{"compound": "CsCl-type AuCd", "system": "under biaxial strain of +1.6% in the (001) plane", "method": "PBEsol", "remark": "without LO-TO splitting", "top optical phonon [cm⁻¹]": 126}